Calculated properties

α-AlF3(01-12) at its fivefold site, reaction Al* + 3 F* + CF3COOH(g) → Al vacancy + AlF2(CF3COO)(g) + HF(g) at a top Al atom (originally bonded to 5 F), 1.92 nm² cell by ωB97M-V//r2SCAN+rVV10 (remark: r2SCAN+rVV10 missed its lab check on which materials etch) -> overall reaction energy per atom removed 5.25 eV